With r²SCAN, we obtain for Lu3InS2O4 (space group P1) (remark: doubtful: the cell and its end members may not have kept one structure) an excess enthalpy over a mechanical mixture of R-3 Lu3InO6 and R-3 Lu3InS6 of 123.8 meV per atom.